DFT results

r2SCAN+rVV10 predicts that a C atom (bonded to 2 H and 2 C; one of 2 alike) of intact adsorbed Ru(EtCp)2 on clean monoclinic HfO2(001) surface (surface concentration Γ = 0.95 nm⁻²) (remark: the surface is metastable, as it has a lower form; partly dissociated, with a bond stretched by over 18%; a bond of the surface opens) has a shortest bond length C-H of 1.09 Å, a longest bond length C-H of 1.10 Å, a shortest bond length C-C of 1.50 Å, a longest bond length C-C of 1.53 Å and a height above the adsorbate-free surface's top heavy atom of 2.5 Å.